Computed values

clean Cu<sub>2</sub>O(111) surface, surface Cu atom (bonded to O, and to Cl of the adsorbate; 0.8 Å below the adsorbate-free surface's top heavy atom; one of 2 alike) beside reacted Si2Cl6 (split into Cl4Si2 (on Cu and O) and 2 × Cl (on Cu)), adsorbed at a surface density of 0.81 × 10¹⁴ per cm² | HSE06 ΔSCF on r²SCAN+rVV10 geometries (remark: its lab check passed, but had no case like this; another termination may be more stable; the surface is metastable, as it has a lower form; other products may be lower; less sure for a transition metal in a compound) | Cu 2p3/2 BE shift from the substrate signal 0.04 eV